r2SCAN+rVV10 predicts that the (110) surface of Pb2PtSn3O12 (P2/c) has a surface energy σ of 1.55 J/m^2. DFT (r2SCAN) gives K2SbOF5 (001) (No. 11) a surface energy σ of 0.19 J/m^2.